Simulation summary

Ti2ZnN [P63/mmc], Cr substituting for Zn, 1 in 8; r²SCAN; energy of substitution: 1.04 eV
TiZn2O4 [P4322, #95], Ga_Ti, substitution level 1/4; SCAN+rVV10 (remark: doubtful: it includes the strain energy of another functional's geometry); energy of substitution: 5.74 eV
NbAlSrO5 [C2/c, #15], Sn_Nb, substitution level 1/4; MACE-MPA-0 (machine-learned potential); energy of substitution: 4.70 eV
Ir5Mg2B2As [P4/mbm, #127], Ga_B, substitution level 1/12; HSE (remark: doubtful); energy of substitution: 1.75 eV